Computed values

Task: estimate the PBEsol on HSE06 geometries result for Sn on Si's site in β-Si3N4 (P63/m) (charge -1, spin 1/2, about Cs symmetry, nucleus: Si with 4 N at 1.71 to 1.73 Å, 5.88 Å from the atom with the most spin, mean of 2 alike) (remark: this charge is never the stable one).
Answer: local spin population from Voronoi analysis 0.003 electrons

Task: estimate the LAK on r²SCAN geometries result for a Zn atom (bonded to 4 O; 3.88 Å from the defect) at an O vacancy holding one H (charge -1; as H on metal; the missing O was bonded to 1 In, 1 Ga and 1 Zn; nearest metals Zn at 1.6 Å, In at 2.0 Å, Ga at 2.5 Å, Zn at 3.1 Å and Zn at 3.5 Å) in a-InGaZnO4 (cooling rate 270 K/ps) (remark: such values missed their lab check; a learned potential made the glass; it may ionize in a larger cell; metals trap two of the electrons, and in HSE06 such forms are almost never as stable as charge +1; includes a lasting rearrangement of the glass; the sign means little, as η is near 1).
Answer: ⁶⁷Zn NQCC (C_Q) 30.0 MHz

Q: What does scalar-relativistic r²SCAN give for the Zr + Ta system (two neutral atoms in free space) (state: lowest found, ratio: interaction energy / unscreened nuclear repulsion energy) (remark: not checked against measurements; r2SCAN's free Zr atom has a configuration that isn't the lowest in CCSD(T); lacks spin-orbit coupling, which matters here)?
A: The V(r)/[Z₁Z₂e²/(4πε₀r)] at a separation of 1.1 Å is 0.00348, the V(r)/[Z₁Z₂e²/(4πε₀r)] at a separation of 1.2 Å is 0.00234, the V(r)/[Z₁Z₂e²/(4πε₀r)] at a separation of 1.3 Å is 0.00154, the V(r)/[Z₁Z₂e²/(4πε₀r)] at a separation of 1.4 Å is 0.000975, the V(r)/[Z₁Z₂e²/(4πε₀r)] at a separation of 1.5 Å is 0.000581 and the V(r)/[Z₁Z₂e²/(4πε₀r)] at a separation of 1.6 Å is 0.000313.

Q: What does ωB97M-V//r²SCAN+rVV10 give for the reaction O-H* + HfCp(NMe2)3 → O-Hf(C5H5)(NMe2)2* + HNMe2 (HfCp(NMe2)3 = (cyclopentadienyl)tris(dimethylamido)hafnium) at a full inhibitor layer of trichloro(propyl)silane (bound by Si(nPr)Cl3 + H* → SiC3H7Cl2* + HCl; 2.5 per nm²), less one molecule per cell, on amorphous HfO2 film surface with an areal OH density of 6.7/nm² (slab cell with a surface area of 1.19 nm²) (remark: not checked against measurements; a surface atom is drawn up, over an unknown barrier; from a constrained structure, not a true saddle; one patch of a glass that a learned potential made; the top may be a constrained point on the way into the layer)?
A: The transition-state energy relative to the separated reactants is 0.34 eV and the ΔE‡ shift of the TS level by the inhibitor (inhibited − uninhibited, best site on each) is 2.15 eV.

Q: What does DFT-r2SCAN give for F on O's site in amorphous In-Ga oxide (In:Ga = 1:5) (at an O site originally bonded to Ga at 1.83 Å, Ga at 1.85 Å, In at 2.13 Å, Fermi level at the conduction band minimum, against ½F2 and ½O2) (remark: a learned potential made the glass; not checked against measurements; one site in one model; the ion has left its site, so it's more like an interstitial near a neutral vacancy)?
A: The formation energy in charge state -1 is 1.09 eV.

Task: estimate the HISS result for an O vacancy holding two H in amorphous In-Ga-Zn oxide (In:Ga:Zn = 2:1:2) (mean over sites) (remark: a learned potential made the glass; not checked against measurements; a larger cell would probably lower r2SCAN's barrier at some sites).
Answer: minimum single-hop activation energy for 2 M–H → M–H + OH (q = 0) 1.45 eV and lowest single-step barrier for H2 formation from two metal-bound H atoms in charge state 0 1.82 eV

Task: estimate the DFT-PBEsol result for Y/F co-substituted polar orthorhombic HfO2, Y at 3.12% of the cation sublattice and F at 1.56% of the anion sublattice (σ = 0, Hf31YO63F SQS (one configuration), homogeneous P reversal through Pbcm, O anions traversing the metal planes) (remark: not checked against measurements).
Answer: ferroelectric switching barrier 167.1 meV per formula unit, energy of the switched state referenced to the as-built state, dopants staying on the same sites -0.1 meV per formula unit and ferroelectric polarization P_s along c, half of the total reversal 2P_s 66.8 μC/cm2

Task: estimate the HSE06 on r²SCAN geometries result for an O atom (bonded to 3 In; 3.59 Å from the defect) at interstitial H (charge +1; as a hydroxyl; nearest metals Zn at 2.7 Å, In at 2.7 Å, In at 2.9 Å, Zn at 3.0 Å and In at 3.2 Å) in amorphous In-Zn oxide (In:Zn = 2:1) (remark: such values missed their lab check; a learned potential made the glass).
Answer: ¹⁷O NMR quadrupolar coupling parameter C_Q 3.65 MHz

Q: What does PW6B95-D3(BJ)//ωB97X-D3(BJ) give for the gas-phase silylation reaction AlH(CH3)2 + Si2H6 → Al(SiH3)(CH3)2 + SiH4 (remark: not checked against measurements)?
A: The Δ_rH(298 K) is -3.3 kJ/mol.

Q: What does CCSD(T)//ωB97X-D3(BJ) give for the dissociative attachment process e + SiHF2Cl → Cl⁻ + SiHF2 in the gas phase (remark: not checked against measurements)?
A: The thermochemical onset at 0 K is 1.50 eV.

Q: What does LDA on r²SCAN+rVV10 geometries give for a metal–insulator–metal stack (P42/nmc ZrO2 (100) film, TiN (111) electrodes with Ti termination, short-circuited) (8 cation planes thick, clamped to the polar phase's lattice, pseudocubic indices, fourfold axis in the plane along the polar phase's long axis, rock-salt TiN strained to fit the film, abrupt single-domain model) (remark: not checked against measurements; a band edge is near the Fermi level in r2SCAN+rVV10, so carriers may spill into the film)?
A: The OOP electric field magnitude in the film is 0.0 MV/cm.

Q: What does r²SCAN ΔSCF on r²SCAN+rVV10 geometries give for a C atom (in C8H10O2Ru; bonded to O and Ru, and to 3 Ru of the surface; one of 2 alike) of the adsorbed product of the step Ru(dmbd)(CO)3 → Ru(dmbd)(CO)2* + CO* (dmbd = 2,3-dimethylbutadiene) on bare (0001)-oriented ruthenium surface (adsorption density 0.99 nm⁻²) (remark: not checked against measurements; the product may have lower forms)?
A: The C 1s core-level shift (CLS), vacuum-referenced by adding the adsorbate-free surface's work function, from the C with bonded neighbors O and Ru in gaseous Ru(dmbd)(CO)3 is -2.78 eV, the initial-state part of the C 1s shift (relative to C bonded to O and Ru in gaseous Ru(dmbd)(CO)3, after adding the adsorbate-free surface's work function) is 0.42 eV and the final-state (screening) part of the C 1s shift (relative to C bonded to O and Ru in gaseous Ru(dmbd)(CO)3, after adding the adsorbate-free surface's work function) is -3.20 eV.

Q: What does ωB97M-V//ωB97X-D3(BJ) give for the gas-phase dissociation triaz⁺ → (CH3)2CHNN⁺ (as loosely held pieces) + NiPr (parent molecule: the neutral radical of the 1,3-diisopropyltriazenido ligand) (remark: not checked against measurements)?
A: The dissociation energy at 0 K is 1.42 eV.

Q: What does DFT-HSE06 give for a nitrogen atom occupying an oxygen lattice site (N(O)) in β-Ga2O3 (charge +2, spin 1/2, on the O site with 3 Ga at a mean 1.91 Å, about C1 symmetry, nucleus: O with 1 N at 1.35 Å and 1 Ga at 1.96 Å, 1.35 Å from the atom with the most spin)?
A: The p-projected spin magnetization within the atom's PAW sphere is 0.193 electrons.

Q: What does r²SCAN+rVV10 give for a surface O atom (bonded to 2 Al, and to B of the adsorbate; 0.1 Å above the adsorbate-free surface's top heavy atom; one of 2 alike) beside the adsorbed product of the step O-H* + O-BCl2* → (O)2BCl* + HCl (earlier: BCl3 binds at O-H and loses Cl as HCl) on hydroxyl-covered (0001) face of alpha-Al2O3 bearing 15.3 bridged OH groups per square nanometre (adsorption density 0.73 nm⁻²) (remark: the product may have lower forms)?
A: The shortest O–Al bond length is 1.86 Å, the distance from O to its farthest bonded Al neighbor is 1.99 Å and the oxygen–boron bond distance to the adsorbate is 1.37 Å.

Task: estimate the ωB97M-V//ωB97X-D3(BJ) result for the gas-phase oxidative addition Rh(C2H4)Cp + CH3OH → RhH(C2H4)(CH3O)Cp (remark: this method missed its lab check on activation energies).
Answer: Δ‡H at 298 K (singlet PES, referenced to separated reactants) 24.4 kJ/mol

Task: estimate the ωB97X-D3(BJ) result for gaseous AlH3⁻ (doublet, anion of: aluminium trihydride).
Answer: vibrational zero-point energy 0.450 eV

Task: estimate the ωB97X-D3(BJ) result for gaseous Nb(NH2)5⁻ (doublet, anion of: pentaamidoniobium).
Answer: vibrational zero-point energy 3.332 eV

Task: estimate the r²SCAN with HSE06 band edges result for a copper atom occupying an yttrium lattice site (Cu(Y)) in monoclinic YAl3N4 (Cm, #8) (chemically ordered alloy) (remark: such peaks were too low in GaN; this method missed its lab check on levels).
Answer: photoluminescence peak energy for radiative recombination of a conduction-band electron with the defect in charge state 0 1.49 eV

Task: estimate the harmonic transition-state theory on r²SCAN+rVV10//rev-vdW-DF2 result for the reaction RhCp(CO)2* → Rh(CO)2* + (Cp)* on Rh(111) (remark: the same calculation in rev-vdW-DF2 missed its lab check on barriers; it probably has a faster way to split; DFT didn't follow the whole path; the slab's lower magnetic state isn't used).
Answer: log₁₀ of the forward rate constant k_f (s⁻¹) at 200 °C 8.6, log₁₀ of the forward rate constant k_f (s⁻¹) at 300 °C 9.3, log₁₀ of the forward rate constant k_f (s⁻¹) at 400 °C 9.8, log10 k_b (s⁻¹ per site, unit coverages) at 300 °C 0.9 and log10 of the probability of reaction per surface impingement from the gas at 300 °C 0.0

Q: What does DLPNO-CCSD(T)/CBS//B3LYP-D4 plus ωB97M-V/SMD solvation with no outer waters and a literature proton hydration energy give for the aqueous equilibrium C6H20N4²⁺ ⇌ C6H19N4⁺ + H⁺ (ligand, in any protonation state: triethylenetetramine) (remark: the same calculation in ωB97M-V/SMD missed its lab check; the method's mean absolute error on like measurements is 3.2 log units)?
A: The dissociation constant (pKa, 25 °C) is 8.5.

Task: estimate the scalar-relativistic CCSD(T) result for the As + Sr system (two neutral atoms in free space) (lowest electronic state found, relative to the separated-atom limit) (remark: not checked against measurements).
Answer: pair potential V(r) at r = 0.4 Å 3786.6 eV, pair potential V(r) at r = 0.45 Å 2703.0 eV, pair potential V(r) at r = 0.5 Å 1998.5 eV, pair potential V(r) at r = 0.6 Å 1107.5 eV, pair potential V(r) at r = 0.7 Å 622.7 eV and pair potential V(r) at r = 0.8 Å 376.8 eV

Task: estimate the scalar-relativistic r²SCAN result for an isolated pair of neutral Ne and Pt atoms (lowest electronic state found, classical scattering by the repulsive part of the potential, Pt striking Ne at rest, by laboratory energy) (remark: not checked against measurements).
Answer: nuclear stopping cross section per target atom at a projectile energy of 1067 eV 618 eV Å², nuclear stopping cross section per target atom at a projectile energy of 3200 eV 1140 eV Å², nuclear stopping cross section per target atom at a projectile energy of 10667 eV 1970 eV Å² and nuclear stopping cross section per target atom at a projectile energy of 32002 eV 2940 eV Å²

Task: estimate the r²SCAN+rVV10 result for the reaction Si-O + CH3OH → Si-OCH3 + H-O of one molecule with one Si-O bond in vitreous SiO2 (one 1.62 Å bond taken as typical, in a 142° Si–O–Si linkage with 4 O on the attacked Si and 2 Si on the leaving-group O, on reaching the transition state) (remark: a learned potential made the glass).
Answer: partial-Hessian imaginary frequency (remaining host atoms fixed) 441 cm^-1, d(Si–O) between the attacked and leaving atoms 2.00 Å, Si–O distance (attacked atom to the molecule's O) 1.75 Å, interatomic distance between the reacting molecule's O and the migrating H 1.23 Å and r(leaving O···transferred H) 1.16 Å

Q: What does HISS give for interstitial H in amorphous In-Zn oxide (In:Zn = 1:5) (150-atom sample no. 4) (remark: a learned potential made the glass; not checked against measurements)?
A: The depth of the (+1/-1) level below the conduction band edge with each charge state at its most stable site and only the hydride counted at -1 is -0.59 eV and the E_c − E(+1/-1), lowest-energy site for each charge state is -0.59 eV.

Task: estimate the DFT-r2SCAN result for an O atom (bonded to 3 In and 1 Zn; 3.32 Å from the defect) at an O vacancy (charge +2; the missing O was bonded to 3 In; nearest metals In at 2.1 Å, In at 2.4 Å, In at 2.5 Å, Ga at 3.1 Å and Zn at 3.5 Å) in In-Ga-Zn oxide (amorphous, 5:1:3 metal atomic ratio) (remark: not checked against measurements; a learned potential made the glass; without the cell's charged background, about 0.2 eV higher per unit of positive charge; with the core hole its sign may differ).
Answer: initial-state ΔBE(O 1s) vs. the O mean in the defect-free film 0.05 eV and initial-state ΔBE(O 1s) vs. the same atom without the defect -0.02 eV

Task: estimate the r²SCAN+rVV10//rev-vdW-DF2 result for the W(CH3)3(CH)* fragmentation step giving W(CH3)3* + CH* on an W(110) slab (remark: the same calculation in rev-vdW-DF2 missed its lab check).
Answer: forward activation barrier from the adsorbed reactant 0.58 eV

Q: What does DFT-r2SCAN give for a calcium antisite on the aluminum site (Ca(Al)) in tetragonal Al4Ca (I4/mmm, #139) (site of multiplicity 4 and symmetry -4m2)?
A: The defect relaxation volume (125-site supercell) is 22.6 Å^3.

Task: estimate the RPBE result for carbon migration along a Σ5 [001](310) symmetric tilt grain boundary of bcc-Mo (remark: the same calculation in r2SCAN missed its lab check).
Answer: excess energy of C on a substitutional site over the most favorable C configuration there 2.14 eV and energy of the C interstitial relative to the lowest-energy C configuration there 0.00 eV

Q: What does r²SCAN with HSE06 band edges give for interstitial Ni in zinc-blende ZnSe (F-43m) (in the growth that favours it most, with chemical potentials relative to the elements of 0 eV for Ni) (remark: a lower state may be missing; the defect may not keep this charge in a larger cell; an unsure finite-size correction; not checked against measurements)?
A: The formation energy at the VBM for charge state +3 is 1.24 eV.

Q: What does DFT-HSE06 give for polar orthorhombic HfO2 with Sn substituting for 18.8% of the cations (0 GPa, Hf26Sn6O64 quasirandom supercell, single configuration) (remark: not checked against measurements)?
A: The a-axis length is 5.329 Å, the lattice parameter b is 5.016 Å and the c lattice parameter is 5.083 Å.

Q: What does r²SCAN+rVV10 give for an N atom (bonded to O and N, and to Si and Ti of the surface) of intact adsorbed N2O on clean C54 TiSi2(001) surface (adsorption density 0.64 nm⁻²) (remark: the thin slab distorts; the surface is metastable, as it has a lower form; at best metastable, as a reacted form is lower)?
A: The bond length d(N-O) is 1.38 Å, the N–N bond length is 1.42 Å, the adsorbate–substrate bond distance d(N–Si) is 1.78 Å, the adsorbate–substrate bond distance d(N–Ti) is 2.12 Å and the vertical offset Δz from the highest non-H atom of the pre-adsorption surface is 1.0 Å.